the aqueous cleavage of the Si-O bond of Si(NH2)3-OSiH3 (a cluster model of silicon oxynitride) by OH⁻, 3 further explicit waters, etchant at 1 mol/L, associative path by ωB97M-V/C-PCM//B3LYP-D4 (remark: this method missed its lab check) → reactant-complex free energy at 25 °C, referenced to the free reactants 40.7 kJ/mol, G_rel of the Si–O bond-forming, H-transfer transition state TS1 (25 °C, zero at separated reactants) 71.9 kJ/mol, ΔG of the adduct intermediate with respect to the separate reactants at 25 °C 22.3 kJ/mol, ΔG of TS2 vs. separated reactants (Si–O cleavage, 25 °C) 49.3 kJ/mol, ΔGPC relative to isolated reactants (T = 25 °C) 2.4 kJ/mol
wurtzite Al0.67Sc0.33N with Lu on 2.08% of the cation sites, stress-free, one quasi-random Al31Sc16LuN48 cell by DFT (LDA) (remark: the same calculation in r2SCAN+rVV10 missed its lab check) → kt2 (electromechanical coupling) 27.4 %
α-alumina [R-3c, No. 167], N_O, charge 0, spin 1/2, about C2 symmetry, nucleus: Al with 5 O at 1.84 to 2.02 Å and 1 N at 2.02 Å, 2.02 Å from the atom with the most spin, mean of 2 alike by DFT-HSE06 (remark: the sign means little, as η is near 1) → quadrupole coupling constant CQ(²⁷Al) -3.00 MHz, asymmetry of the EFG tensor 0.90
neutral Fe atom interacting with a neutral Pb atom in vacuum, lowest state identified, atoms colliding head-on, vs. initial relative kinetic energy by scalar-relativistic MP2 (remark: not checked against measurements; lacks spin-orbit coupling, which matters here) → distance of closest approach r0 at E = 1 eV 2.061 Å, distance of closest approach r0 at E = 3 eV 1.905 Å, distance of closest approach r0 at E = 100 eV 1.151 Å